First-principles data

[r2SCAN+U] orthorhombic KNiPO₄ (100) surface (Pna2₁): ionisation energy = 5.05 eV
[r2SCAN+U] orthorhombic Li₂ZnSiO₄ (010) surface (Pmn2₁): ionisation energy = 6.16 eV
[r2SCAN] ScGa(BO3)2 (R-3), (10-14) surface: ionisation energy = 7.35 eV
[r2SCAN+rVV10] orthorhombic BrF₅ (110) surface (Cmc2₁): ionisation energy = 9.63 eV
[r2SCAN+U] NiSiO3 (C2/c), (110) surface: ionisation energy = 7.29 eV
[r2SCAN] orthorhombic SrAg₂SiS₄ (010) surface (I222): ionisation energy = 5.46 eV
[r2SCAN+rVV10] monoclinic Hg₂Zn₂TeSe₃ (101) surface (C2): ionisation energy = 5.62 eV
[r2SCAN] monoclinic CaY₂Te₄ (111) surface (P2/m): ionisation energy = 5.24 eV
[r2SCAN+rVV10] AgBiP2S6 (P-1), (01-1) surface: ionisation energy = 6.06 eV
[r2SCAN] cubic BAs (110) surface: ionisation energy = 5.28 eV
[r2SCAN+rVV10] rhombohedral InSbF₆ (101̄1) surface (R3̄): ionisation energy = 7.03 eV
[r2SCAN] trigonal KAlTiO₄ (101̄0) surface (P31c): ionisation energy = 5.16 eV
[r2SCAN] fluorite-type RaF₂ (111) surface: ionisation energy = 7.35 eV
[r2SCAN] orthorhombic Pb₂Ti₃O₈ (010) surface (Cmc2₁): ionisation energy = 5.43 eV
[r2SCAN] monoclinic Sn₂Te₅ (100) surface (C2/m): ionisation energy = 4.80 eV
[r2SCAN] orthorhombic Ag₂SiSe₃ (100) surface (Cmc2₁): ionisation energy = 5.67 eV